MoFe2B4 (Immm, No. 71) was studied in DFT (LDA), where its density of states within about 0.2 eV of the Fermi level equals 0.571 states/eV per atom, its spin polarisation near the Fermi level equals -62.83 % and its largest spin moment on one atom equals 0.710 μB. Within DFT (LDA), Zr2FeBiTe2 (P-4m2, No. 115) is found to have a density of states within about 0.2 eV of the Fermi level of 0.896 states/eV per atom, a spin polarisation near the Fermi level of -22.38 % and a largest spin moment on one atom of 2.192 μB. Ba2TiTaO6 (P4/mmm, No. 123) (-3% biaxial strain in the (001) plane, other dimensions held) was studied in DFT-PBE, where its density of states within about 0.2 eV of the Fermi level equals 0.207 states/eV per atom, its energy relative to the unstrained cell equals 34.87 meV/atom and its mean in-plane stress, positive in tension equals -14.96 GPa. Mo6PtAl (Pm-3, No. 200) (+0.75% uniaxial strain along [111]) was studied in DFT-PBEsol, where its density of states within about 0.2 eV of the Fermi level equals 0.525 states/eV per atom, its energy relative to the unstrained cell equals 0.642 meV/atom and its uniaxial stress, positive in tension equals 1.966 GPa. Within DFT-r2SCAN, VRu2NiSi4 (Pm, No. 6) (remark: doubtful: the average over energy may be far from the value at the Fermi level itself, and can even change the other way) is found to have a density of states within about 0.2 eV of the Fermi level of 0.600 states/eV per atom. Ni3Ag3Sn2 (P4mm, No. 99) (+3% shear strain between [110] and [001]) was studied in DFT-r2SCAN, where its density of states within about 0.2 eV of the Fermi level equals 0.540 states/eV per atom. Co2RuPd2Si5 (P4mm) was studied in DFT-PBEsol, where its density of states within about 0.2 eV of the Fermi level equals 0.527 states/eV per atom. Within DFT-r2SCAN, Al is found to have a density of states within about 0.2 eV of the Fermi level of 0.361 states/eV per atom, a mean Fermi velocity of 15.25 10⁵ m/s, a shear modulus (Hill average) of 47.25 GPa, a Young's modulus (Hill average) of 121.6 GPa, a Poisson's ratio (Hill average) of 0.287 and a longitudinal speed of sound in a polycrystal of 7.466 km/s. Measurements on it find a shear modulus of 25 GPa (fcc, 298 K), a Young's modulus of 70.6 GPa (99.5% purity), a Poisson's ratio of 0.33 (cast) and a longitudinal speed of sound of 6.32 km/s (at 5 MHz). MnMoGe2 (P2_1, No. 4) (+2% biaxial strain in the (001) plane) was studied in WC, where its density of states within about 0.2 eV of the Fermi level equals 0.597 states/eV per atom, its spin polarisation near the Fermi level equals 1.75 % and its largest spin moment on one atom equals 2.634 μB. Within vdW-DF, Pt2Pd2GeSi3 (Pm, No. 6) (+0.5% biaxial strain in the (001) plane) is found to have a density of states within about 0.2 eV of the Fermi level of 0.278 states/eV per atom. Within optB86b-vdW, YRe2SiC (Cmcm, No. 63) (at 8 GPa) is found to have a density of states within about 0.2 eV of the Fermi level of 0.425 states/eV per atom. Within DFT-PBE, CdCuZnTe3 (Imm2, No. 44) (+1% uniaxial strain along [010], other dimensions held) is found to have a density of states within about 0.2 eV of the Fermi level of 0.510 states/eV per atom. Within DFT-PBE, CuZr2 (C2/m) (-3.6% biaxial strain in the (010) plane, other dimensions held) is found to have a density of states within about 0.2 eV of the Fermi level of 0.940 states/eV per atom. Within TPSS, AlBNP (Cm, No. 8) (+1% uniaxial strain along [001]) is found to have a density of states within about 0.2 eV of the Fermi level of 0.083 states/eV per atom. Within DFT-PBE, a sheet of TaMoTe4 is found to have a density of states within about 0.2 eV of the Fermi level of 0.725 states/eV per atom. Within DFT-PBE, TaMo5 (P2/m, No. 10) (+1.5% uniaxial strain along [010]) is found to have a density of states within about 0.2 eV of the Fermi level of 0.499 states/eV per atom. Within optB88-vdW, AuCuSn8 (C222) (+1% biaxial strain in the (001) plane, other dimensions held) is found to have a density of states within about 0.2 eV of the Fermi level of 0.474 states/eV per atom, an energy relative to the unstrained cell of 1.948 meV/atom and a mean in-plane stress, positive in tension of 1.159 GPa. Within LAK, MoReS2Se2 (Cm) (-0.8% biaxial strain in the (100) plane) is found to have a density of states within about 0.2 eV of the Fermi level of 0.382 states/eV per atom. Within DFT-PBEsol, Pb3Si5 (Pmm2, No. 25) (+1% uniaxial strain along [100], other dimensions held) is found to have a density of states within about 0.2 eV of the Fermi level of 0.268 states/eV per atom, an energy relative to the unstrained cell of 0.567 meV/atom and a uniaxial stress, positive in tension of 0.739 GPa. Pt2Ir2SiGe3 (Pm, No. 6) (on the lattice of Pt2Ni2SiGe3) was studied in revTPSS, where its density of states within about 0.2 eV of the Fermi level equals 0.157 states/eV per atom. Within DFT-PBEsol, Ni2AuSn (Cmcm) (+1.2% uniaxial strain along [100]) is found to have a density of states within about 0.2 eV of the Fermi level of 0.534 states/eV per atom, an energy relative to the unstrained cell of 0.161 meV/atom and a uniaxial stress, positive in tension of 0.478 GPa. Within optB86b-vdW, BaSrRu2O6 (P4/mmm) is found to have a density of states within about 0.2 eV of the Fermi level of 0.532 states/eV per atom, a spin polarisation near the Fermi level of 2.85 % and a largest spin moment on one atom of 1.206 μB. Within DFT-PBE, A15 Mo3Ga is found to have a density of states within about 0.2 eV of the Fermi level of 0.461 states/eV per atom. Within DFT (LDA), CoVO4 (Cmmm, No. 65) is found to have a density of states within about 0.2 eV of the Fermi level of 0.503 states/eV per atom.